Computed values

compound & case & functional & remark & mean Ga 2p binding energy of 16 sites minus that of all Ga atoms in the defect-free film [eV] & Ga 2p BE shift vs. the defect-free film's Ga mean (lowest of 16 sites) [eV] & XPS binding-energy shift of Ga 2p from the gallium average in the defect-free film (highest value among 16 sites) [eV] & Ga 2p ΔBE spread (1σ over 16 sites) [eV] & mean In 3d binding energy of 16 sites minus that of all In atoms in the defect-free film [eV] & In 3d BE shift vs. the defect-free film's In mean (lowest of 16 sites) [eV] \\
\hline
amorphous InGaZnO4 of low density (4.75 g/cm³) & random atom, defect-free & r2SCAN ΔSCF & not checked against measurements; a learned potential made the glass & -0.18 & -0.65 & 0.31 & 0.26 & -0.10 & -0.51 \\